At the RPBE on r2SCAN+rVV10 geometries level, a Pca2_1 Hf0.5Zr0.5O2(001) ferroelectric capacitor with W(001) electrodes under short-circuit boundary conditions (8 cation layers thick, ordered alloy, bcc W strained to match the film, abrupt interfaces, single domain, polarization referenced to cubic fluorite) (remark: not checked against measurements; the electrode is strained by up to 5.2%) shows an E_⊥ in the film (normal to the film plane, negative if opposing P) of 1.1 MV/cm.